Computed values

compound, space group, case, theory, remark, result
isolated neutral C–Ni atom pair, -, "lowest state identified, atoms colliding head-on, vs. initial relative kinetic energy", scalar-relativistic LDA, not checked against measurements, distance of closest approach (at 1000 eV) 0.3414 Å; distance of closest approach (at 3000 eV) 0.2117 Å
gas-phase electron-impact dissociative ionization YBr3 + e⁻ → Br⁺ + YBr2 + 2e⁻, -, -, PBE0-D3(BJ)//ωB97X-D3(BJ), not checked against measurements, thermochemical threshold energy at 0 K 16.37 eV
gaseous V(OMe)2⁻, -, "triplet, anion of: dimethoxovanadium", ωB97M-V//ωB97X-D3(BJ), "the singlet is spin-contaminated, so the true gap is probably about twice this", electronic energy of the singlet relative to the triplet 0.46 eV
aqueous cleavage of the Ge-F bond of [GeF5-F]²⁻ by water, -, "3 further explicit waters, in pure water, dissociative path", r2SCAN-D4/SMD//B3LYP-D4, this method missed its lab check; continuum solvation is poor at so high a charge, "Gibbs energy of the reactant complex relative to the separated reactants (25 °C) 0.0 kJ/mol; Gibbs energy of the first transition state relative to the separated reactants (Ge-F breaks, 25 °C) 85.3 kJ/mol; Gibbs energy of the intermediate relative to the separated reactants (with the bond broken and nothing in its place, 25 °C) 82.8 kJ/mol; Gibbs energy of the product complex relative to the separated reactants (25 °C) 20.1 kJ/mol"
bare Cu(111), -, "O atom (bonded to Mo) of intact adsorbed MoOCl4, coverage 1.14 per nm²", r2SCAN ΔSCF on r2SCAN+rVV10 geometries, "not checked against measurements; at best metastable, as a reacted form is lower", "initial-state part of the O 1s shift (relative to O bonded to Mo in gaseous MoOCl4, after adding the adsorbate-free surface's work function) -1.11 eV"
InGaZnO4 in the amorphous state, -, "O atom (bonded to 3 Ga; 2.60 Å from the defect) at interstitial H (charge -1; as H on metal; nearest metals Ga at 1.7 Å, Zn at 1.8 Å, Ga at 2.9 Å, Zn at 2.9 Å and Ga at 3.2 Å)", LAK on r2SCAN geometries, such values missed their lab check; a learned potential made the glass; usually not the lowest form at this charge, quadrupole coupling C_Q of ¹⁷O 4.46 MHz
wurtzite-type ZnO containing Sn at 4.17% of cation sites and charge-balancing cation vacancies at 4.17% of cation sites, -, "zero stress, one Zn44Sn2O48 special quasirandom structure (SQS)", r²SCAN, not checked against measurements, static permittivity perpendicular to c (at fixed strain) 9.04; static permittivity along c (at fixed strain) 12.22
a (101) superlattice of rutile TiO2 and SiO2, -, "2 and 2 cation planes in turn, stress-free, space group P21/c, the ideal rutile cell's axes", GGA-PBEsol, not checked against measurements, lattice constant a 4.379 Å; lattice constant b 4.382 Å; lattice constant c 2.837 Å; volume per formula unit 27.22 Å³; largest deviation of a cell angle from 90° 0.6 degrees
bond-breaking step that turns adsorbed CH3CHCHC into adsorbed CH2CHCHC plus hydrogen adatom on Al/Sc-terminated Al3Sc(111), -, -, r2SCAN+rVV10//rev-vdW-DF2, not checked against measurements, reaction energy (each species adsorbed separately) -0.22 eV
uncovered (110) face of molybdenum, -, "I atom (bonded to 3 Mo of the surface) of reacted EtI (split into C2H5 (on Mo) and I (on Mo)), adsorbed at a surface density of 0.89 × 10¹⁴ per cm²", r2SCAN on r2SCAN+rVV10 geometries, other products may be lower, "Bader charge of I (ground state) -0.47 e; Bader charge of I (with the core hole, counting its charge) -0.10 e; adsorbate's gain of Bader electrons with the core hole (which overstates the charge transfer) 0.65"
polar orthorhombic (Pca21) ZrO2 with Sc on 12.5% of the cation sites and F on 6.25% of the anion sites, -, "σ = 0, Zr28Sc4O60F4 SQS (one configuration), homogeneous P reversal through P4_2/nmc", r2SCAN+rVV10, -, volume per cation site (at the transition state) 33.90 Å³; calculated band gap (at the transition state) 4.58 eV
gas-phase reaction TeCl(NMe2) → TeCl + NMe2, -, -, ωB97M(2)//PBE0-D3(BJ), not checked against measurements; spin-orbit coupling is treated only roughly, bond dissociation enthalpy at 298 K 204.2 kJ/mol
gas-phase reaction AlMe(OMe)2 → Al(OMe)2 + Me, -, -, ωB97M(2)//PBE0-D3(BJ), not checked against measurements, bond dissociation enthalpy at 298 K 355.4 kJ/mol
α-AlF3(01-12) at its fivefold site, -, "reaction Al(C2H5)* + F* + Zn(C2H5)2(g) → Al(C2H5)2* + ZnF(C2H5)(g) at a top Al atom (originally bonded to 5 F), 1.92 nm² cell", ωB97M-V//r2SCAN+rVV10, not checked against measurements; a state may be metastable, reaction energy of the ligand's uptake 2.66 eV
cubic Rh, Fm-3m, "free-standing [110] nanowire (d = 0.81 nm), 10-atom repeat unit, axial transport at 300 K", PBEsol on rescaled r2SCAN geometries, not checked against measurements; functionals differ widely on its moments, ballistic conductance 11.5 G₀; ballistic conductance per cross-sectional area 1.76 ×10¹⁵ S/m²; ratio to the bulk's ballistic conductance per area 0.757; ratio to the bulk's conductivity (at the same constant relaxation time) 0.410; share of the ballistic conductance in the majority spin channel 50 %
Zn/Ti co-substituted wurtzite AlN with cation-site fractions of 16.7% Zn and 16.7% Ti, -, "(0001) epitaxial film, -3% biaxial strain, alloy modeled by one Al32Zn8Ti8N48 SQS", HSE06 on r2SCAN+rVV10 geometries, this method missed its lab check, calculated band gap (counting any defect levels) 2.27 eV